Formula, Space group, Case, Functional, Remark, Result
InGa₄N₅, "R3m, no. 160", "neutral In-on-Ga antisite defect (site 3 of 4), 30-site supercell, all Δμ = 0 relative to the elemental phases", RPBE, doubtful: it includes the strain energy of another functional's geometry, formation energy 1.57 eV
tetragonal HfO₂, -, "neutral O vacancy, in-plane strain: +3% biaxial, plane: (001), cell size: 24 atoms, μ_O at the O-rich limit", SevenNet-l3i5+D3(BJ) (machine-learned potential), -, formation energy 6.67 eV
SnPt₂S₃Se₃, -, "neutral Se vacancy (site 3 of 3) in a sheet, 27-atom supercell", GGA-PBE, doubtful, ionization energy 5.32 eV
Ti2Mo2CN, Imm2, -, PET-OMat-S (machine-learned potential), -, shear modulus (Hill average) 67.94 GPa; Young's modulus (Hill average) 181.5 GPa
TiNb3Al2C2, P3m1, -, GGA-PBE, -, lattice constant a 3.094 Å; lattice constant c 13.94 Å
HfNb₂CN₂, "P-3m1, no. 164", -, MACE-MPA-0 (machine-learned potential), -, volume 11.4 Å³/atom
BiSbTe3, -, "Si substituting for Sb in a sheet, under +0.8% of biaxial strain in its plane, 14.3% Si", HSE06 hybrid DFT, -, computed gap between filled and empty levels 0.445 eV; largest spin moment on one atom 0.161 μB
HfWCN, "P3m1, no. 156", -, MACE-MPA-0 (machine-learned potential), -, volume 11.2 Å³/atom
Ge2SiN4, R3m, -, PET-OMat-S (machine-learned potential), -, volume 9.6 Å³/atom
LaPt₅, "P6/mmm, no. 191", "substitutional Cu on the Pt site (6-fold site), 3.33% Cu substitution", GGA-PBE, -, density of states within about 0.4 eV of the Fermi level 0.666 states/eV per atom
PbSnSeTe, "R3m, no. 160", -, PET-OMat-S (machine-learned potential), -, volume 31.6 Å³/atom
In₃GaSe₄, "P3m1, no. 156", "substitutional S on the Se site (site 4 of 4), 1 in every 16 substituted", PBE+D3(BJ), -, substitution energy -0.26 eV